Computed values

- MoV3 (space group Fm-3m, cubic): DFT (PBEsol) average volume per atom 13.5 Å³ per atom